Calculations on a (11-20)-oriented In3P2Sb surface [P3m1] (4.3 Å film) with LDA yield a VBM depth below vacuum of 5.26 eV.
Calculations on a sheet of MgCd2Cl6 [P-31m] (3 layers) with revPBE+D3(BJ) yield a VBM depth below vacuum of 8.00 eV.